Simulation summary

When a sheet of AcFBrI (space group R3m) (2 layers) is calculated with TASK (remark: doubtful), the electron affinity is 1.8 eV. We ran SCAN+rVV10 on a sheet of InSiTe3 and found that its electron affinity is 4.4 eV. When a (100)-oriented surface of ordered HgSe0.2Te0.8 (space group I-4) (15.3 Å film) is calculated with LDA, the electron affinity is 4.6 eV. We ran HSE06+D3 on an ultrathin sheet of HfSe4Te (space group C2/m) (1 layer) and found that its electron affinity is 4.4 eV. When the (010) surface of CdZn4Se3Te2 (space group Imm2) (6.3 Å film) is calculated with N12-SX, the electron affinity is 3.3 eV. We ran HSE06 on an ultrathin sheet of Se6Sn2Zr and found that its electron affinity is 5.6 eV. We ran PBEsol on the (110) surface of CaZnAs (space group C2/m) (11.6 Å film) and found that its electron affinity is 3.1 eV. When a (110)-oriented surface of Ba3N2OZn (space group P4/mmm) (11.5 Å film) is calculated with PBEsol, the electron affinity is 2.0 eV.